According to DFT-LDA, CoAl2 (I4/mmm) (remark: without LO-TO splitting) has a highest-frequency Γ mode without LO–TO splitting of 475 cm^-1.
At the SevenNet-l3i5 (machine-learned potential) level, Pt4AuCuSn2 (Amm2) (remark: without LO-TO splitting) shows a highest-frequency Γ mode without LO–TO splitting of 179 cm^-1.
According to r2SCAN meta-GGA, L21 Fe2GaV (-2.25% biaxial strain in the (001) plane, other dimensions held) (remark: without LO-TO splitting) has a highest-frequency Γ mode without LO–TO splitting of 345 cm^-1.
According to r2SCAN meta-GGA, ordered Mg0.25Cd0.75S (R3m) (remark: without LO-TO splitting) has a highest-frequency Γ mode without LO–TO splitting of 367 cm^-1.
According to WC, ordered Cd0.5Mg0.5S (P4/mmm) (remark: without LO-TO splitting) has a highest-frequency Γ mode without LO–TO splitting of 274 cm^-1.
At the rVV10 level, Sn2TiS2Se4 (P-3m1) (remark: without LO-TO splitting) shows a highest-frequency Γ mode without LO–TO splitting of 273 cm^-1.
According to Stillinger-Weber (force field), Cd2HgZnTe4 (R3m) (remark: without LO-TO splitting) has a highest-frequency Γ mode without LO–TO splitting of 262 cm^-1.
According to r2SCAN meta-GGA, K2NiF4-type barium orthostannate (+1.5% uniaxial strain along [100]) (remark: without LO-TO splitting) has a highest-frequency Γ mode without LO–TO splitting of 620 cm^-1.